First-principles data

Task: estimate the r2SCAN+rVV10 result for ThRh3(110)/Ru(0001), lattice match 2.
Answer: work of separation (WoS) 4.51 J/m², shortest interatomic distance across the interface 2.48 angstrom and contact potential difference -0.889 eV